Computed values

An In atom (bonded to 6 O; 2.57 Å from the defect) at interstitial H (charge +1; as a hydroxyl; nearest metals In at 2.3 Å, In at 2.6 Å, In at 2.7 Å, In at 2.7 Å and Ga at 3.0 Å) in amorphous In-Ga oxide (In:Ga = 2:1) was studied in DFT-r2SCAN (remark: not checked against measurements; a learned potential made the glass; without the cell's charged background, about 0.2 eV higher per unit of positive charge; with the core hole its sign may differ), where its In 1s binding energy shift without final-state effects, relative to the In average in the defect-free film equals 0.06 eV and its initial-state indium 1s core-electron binding energy minus that of the same atom without the defect equals 0.00 eV.